Computed values

Calculations on scission of surface-bound CF₃C(O)O into surface-bound CF₃ and CO₂ on Ir(211) with rev-vdW-DF2 yield a C–C distance at the transition state (breaking bond) of 1.95 Å, a magnitude of the imaginary frequency at the transition state in the rigid-slab approximation of 310 cm^-1, a q_Bader(ads) at the TS of -0.71 e and a change in forward activation energy on including zero-point energy of -0.11 eV. Calculations on the reaction cyclo[C(CC)CCH(O)CCHCH]* → cyclo[CCCH(O)CCHCH]* + C2* on Mo(111) with rev-vdW-DF2 (remark: the saddle has no imaginary mode on a rigid slab; the barrier may be too low, as DFT didn't follow the whole path) yield a C–C distance at the transition state (breaking bond) of 2.25 Å, a q_Bader(ads) at the TS of -3.54 e and a change in forward activation energy on including zero-point energy of -0.07 eV. Calculations on the reaction CH2C(C)O* → CH2CO* + C* on Rh(111) with rev-vdW-DF2 yield a C–C distance at the transition state (breaking bond) of 1.99 Å, a magnitude of the imaginary frequency at the transition state in the rigid-slab approximation of 301 cm^-1, a q_Bader(ads) at the TS of -0.48 e and a change in forward activation energy on including zero-point energy of -0.08 eV. With rev-vdW-DF2, we obtain for dissociation of adsorbed CHCCHC into 2 adsorbed CHC on Ru(0001) a C–C distance at the transition state (breaking bond) of 1.90 Å, a magnitude of the imaginary frequency at the transition state in the rigid-slab approximation of 360 cm^-1, a q_Bader(ads) at the TS of -1.25 e and a change in forward activation energy on including zero-point energy of -0.10 eV. With rev-vdW-DF2, we obtain for CHCHCHCHC* dissociation into CHCHCHC* and CH* on the Al/Ir-terminated IrAl(110) surface a C–C distance at the transition state (breaking bond) of 2.07 Å, a magnitude of the imaginary frequency at the transition state in the rigid-slab approximation of 371 cm^-1, a q_Bader(ads) at the TS of -1.79 e and a change in forward activation energy on including zero-point energy of -0.09 eV. With rev-vdW-DF2, we obtain for the conversion of star-type C4* to CCC* by loss of C* on the silicon-terminated (110) face of Mo₃Si (star-C4: three bare carbon atoms around a fourth) (remark: the surface itself rearranges) a C–C distance at the transition state (breaking bond) of 1.94 Å, a magnitude of the imaginary frequency at the transition state in the rigid-slab approximation of 420 cm^-1, a q_Bader(ads) at the TS of -3.65 e and a change in forward activation energy on including zero-point energy of -0.04 eV. Calculations on scission of surface-bound CCHCHCHCCHC into surface-bound CCHCHCHC and CHC on Ni(111) with rev-vdW-DF2 yield a C–C distance at the transition state (breaking bond) of 1.98 Å, a magnitude of the imaginary frequency at the transition state in the rigid-slab approximation of 252 cm^-1, a q_Bader(ads) at the TS of -1.30 e and a change in forward activation energy on including zero-point energy of -0.08 eV. With rev-vdW-DF2, we obtain for the reaction cyclo[CH(O)CHCHCHCH]* → CHCHCHCHCHO* on Co(0001) a C–C distance at the transition state (breaking bond) of 2.00 Å, a magnitude of the imaginary frequency at the transition state in the rigid-slab approximation of 235 cm^-1, a q_Bader(ads) at the TS of -1.08 e and a change in forward activation energy on including zero-point energy of -0.05 eV. With rev-vdW-DF2, we obtain for the reaction ring-C6* → chain-C6* on Si-terminated NbSi2(10-12) (chain-C6: a chain of bare carbon atoms, ring-C6: a ring of bare carbon atoms) (remark: the surface itself rearranges) a C–C distance at the transition state (breaking bond) of 2.03 Å, a magnitude of the imaginary frequency at the transition state in the rigid-slab approximation of 381 cm^-1, a q_Bader(ads) at the TS of -4.03 e and a change in forward activation energy on including zero-point energy of -0.06 eV. Calculations on the reaction cyclo[C(CCH)CCHCHCH]* → cyclo[C(C)CCHCHCH]* + CH* on Ni/Si-terminated NiSi(111) with rev-vdW-DF2 (remark: a much lower path may exist) yield a C–C distance at the transition state (breaking bond) of 2.52 Å, a magnitude of the imaginary frequency at the transition state in the rigid-slab approximation of 25 cm^-1, a q_Bader(ads) at the TS of -3.48 e and a change in forward activation energy on including zero-point energy of -0.09 eV. Calculations on the reaction C2* → 2 C* on Si-terminated hexagonal MoSi2(10-11) with rev-vdW-DF2 (remark: the surface itself rearranges; a lower path, on which other bonds change too, may exist) yield a C–C distance at the transition state (breaking bond) of 2.28 Å, a magnitude of the imaginary frequency at the transition state in the rigid-slab approximation of 308 cm^-1, a q_Bader(ads) at the TS of -3.25 e and a change in forward activation energy on including zero-point energy of -0.09 eV. Calculations on the reaction CH3C(C)CH2* → CH2CC* + CH3* on Al-terminated RuAl(100) with rev-vdW-DF2 (remark: a stray imaginary mode, so a lower structure may lie near) yield a C–C distance at the transition state (breaking bond) of 2.09 Å, a magnitude of the imaginary frequency at the transition state in the rigid-slab approximation of 420 cm^-1, a q_Bader(ads) at the TS of -2.31 e and a change in forward activation energy on including zero-point energy of -0.09 eV.